Simulation summary

C₁₉H₁₄Cl₂N₂O in No. 2 | r²SCAN+rVV10 | electron DOS effective mass 5.7 m₀ | 300 K effective density of conduction-band states NC 3.4e+20 cm^-3 | E_CB2 − E_CB1 0.02 eV | valence-band hole effective mass 12 m₀ | hole DOS effective mass 8.9 m₀ | valence-band effective DOS at 300 K 6.6e+20 cm^-3
FrMgInF6 in Imma | DFT (r2SCAN) | electron DOS effective mass 0.56 m₀ | 300 K effective density of conduction-band states NC 1.1e+19 cm^-3 | E_CB2 − E_CB1 2.53 eV | valence-band hole effective mass 11 m₀ | hole DOS effective mass 13 m₀ | valence-band effective DOS at 300 K 1.2e+21 cm^-3
Cs₂H₃AsSeO₈ in No. 2 | DFT (r2SCAN) | electron DOS effective mass 0.58 m₀ | 300 K effective density of conduction-band states NC 1.1e+19 cm^-3 | E_CB2 − E_CB1 0.98 eV | valence-band hole effective mass 29 m₀ | hole DOS effective mass 16 m₀ | valence-band effective DOS at 300 K 1.5e+21 cm^-3
K3NaCe2O6 in C2/m | DFT (r2SCAN) | electron DOS effective mass 15 m₀ | 300 K effective density of conduction-band states NC 1.5e+21 cm^-3 | E_CB2 − E_CB1 0.02 eV | valence-band hole effective mass 7.0 m₀ | hole DOS effective mass 13 m₀ | valence-band effective DOS at 300 K 1.2e+21 cm^-3
SrCa₂SnS₄ in No. 10 | r²SCAN+rVV10 | electron DOS effective mass 0.64 m₀ | 300 K effective density of conduction-band states NC 1.3e+19 cm^-3 | E_CB2 − E_CB1 0.03 eV | valence-band hole effective mass 0.78 m₀ | hole DOS effective mass 0.92 m₀ | valence-band effective DOS at 300 K 2.2e+19 cm^-3
Hf₂ON₂ in No. 1 | DFT (r2SCAN) | electron DOS effective mass 0.65 m₀ | 300 K effective density of conduction-band states NC 1.3e+19 cm^-3 | E_CB2 − E_CB1 0.62 eV | valence-band hole effective mass 2.8 m₀ | hole DOS effective mass 5.1 m₀ | valence-band effective DOS at 300 K 2.9e+20 cm^-3
Rb₂CeP₂S₇ in No. 5 | r²SCAN+rVV10 | electron DOS effective mass 6.6 m₀ | 300 K effective density of conduction-band states NC 4.2e+20 cm^-3 | energy offset of the next same-spin conduction band 0.00 eV | energy distance to the bottom of the conduction band of opposite spin 0.49 eV | hole DOS effective mass 14 m₀ | valence-band effective DOS at 300 K 1.3e+21 cm^-3
C4H14CaN2O7 in P-1 | r²SCAN+rVV10 | electron DOS effective mass 4.6 m₀ | 300 K effective density of conduction-band states NC 2.5e+20 cm^-3 | E_CB2 − E_CB1 0.32 eV | valence-band hole effective mass 3.0 m₀ | hole DOS effective mass 5.3 m₀ | valence-band effective DOS at 300 K 3e+20 cm^-3